DFT results

DFT-HSE06 predicts that Ba2La2MnW2O12 [R-3m] has an optical dielectric constant of 4.54, a refractive index n of 2.13, a double refraction of 0.105, an optical reflectivity at photon energies below Eg of 0.131 and an electronic dipole polarizability of 33.4 Å³ per formula unit.
DFT-HSE06 gives ZrNbO4 [C2/m] an optical dielectric constant of 5.20, a refractive index n of 2.28, a double refraction of 0.425, an optical reflectivity at photon energies below Eg of 0.152 and an electronic dipole polarizability of 11.7 Å³ per formula unit.